Bi2TeSeS in C2/m; DFT (LDA) (remark: doubtful: it includes the strain energy of another functional's geometry); energy of mixing ΔE_mix (reference states: Bi2Te2S and Bi2Se2S, both in space group C2/m) 3.535 meV/atom